Calculated properties

Crystal, System, Method, Remark, Result
a-InGaO (In:Ga = 3:1), "O atom (bonded to 2 In and 2 Ga at 1.85 to 2.60 Å), defect-free, melt-quenched sample 4", r2SCAN meta-GGA, such values missed their lab check; a learned potential made the glass, oxygen-17 quadrupolar coupling C_Q 2.82 MHz; asymmetry parameter of the nuclear quadrupole interaction 0.46
Si(100)-2×1 saturated with one NH2 and one H per dimer (NH2 groups aligned on one side of the row), "band of the antisymmetric N-H stretch of weakly hydrogen-bonded NH2 bonded to Si (one mode per cell) at the reacting site after the step N-H* + SiMe3(NMe2) → N-SiMe3* + HNMe2, simulation cell of 1.2 nm²", rev-vdW-DF2, the product may have lower forms, harmonic normal-mode frequency 3470 cm-1
*CH3CH2I → *CH2CH2I + *H over Ru(0001), -, optB88-vdW//rev-vdW-DF2, the same calculation in rev-vdW-DF2 missed its lab check; the saddle is mainly another motion than the bond's breaking; a reactant or product has no intact minimum; further bonds break past the saddle, "intrinsic activation energy of the surface step, from the adsorbed reactant 0.11 eV; ETS − E(gas-phase reactant) -1.28 eV"
isolated neutral Ni–Xe atom pair, "lowest electronic state found, positive when Xe carries the partial positive charge", scalar-relativistic r²SCAN, -, dipole moment at R = 0.7 Å -2.61 D; dipole moment at R = 0.8 Å 0.14 D; dipole moment at R = 0.9 Å 1.54 D; dipole moment at R = 1 Å 1.13 D; dipole moment at R = 1.1 Å 0.09 D; dipole moment at R = 1.2 Å -0.81 D
isolated neutral Be–K atom pair, "lowest electronic state found, interaction energy divided by the bare nuclear Coulomb repulsion", scalar-relativistic r²SCAN, not checked against measurements, screening function of the repulsive pair potential at 0.07 Å 0.627; screening function of the repulsive pair potential at 0.1 Å 0.532; screening function of the repulsive pair potential at 0.125 Å 0.470; screening function of the repulsive pair potential at 0.15 Å 0.419; screening function of the repulsive pair potential at 0.2 Å 0.342; screening function of the repulsive pair potential at 0.25 Å 0.280
superlattice of alternating rutile TiO2 and ZrO2 layers in the (100) orientation, "2 and 1 cation planes in turn, stress-free, space group Pnn2, the ideal rutile cell's axes", DFT-LDA, not checked against measurements; the rutile cell can't hold a distortion that may lower it, lattice parameter a 4.636 angstrom; b-axis lattice constant 4.631 angstrom; c lattice parameter 3.053 angstrom; cell volume per formula unit 32.78 Å3
dissociation of adsorbed NH into adsorbed H and N on Rh(111), -, rev-vdW-DF2, this method missed its lab check, "intrinsic activation energy of the surface step, from the adsorbed reactant 1.17 eV"
formation of Sn(SiCl3)Cl3 from SnCl4 and SiCl2 via gas-phase insertion, -, transition-state theory with Eckart tunneling on ωB97M-V//ωB97X-D3(BJ), "this method missed its lab check on rates; overstated, as the saddle lies below the reactants; may be far slower at low pressure", "log10 k at 100 °C (high-pressure limit, k in cm³ molecule⁻¹ s⁻¹) -15.2; log10 k at 200 °C (high-pressure limit, k in cm³ molecule⁻¹ s⁻¹) -15.1; log10 k at 300 °C (high-pressure limit, k in cm³ molecule⁻¹ s⁻¹) -15.0; log10 k at 400 °C (high-pressure limit, k in cm³ molecule⁻¹ s⁻¹) -14.9"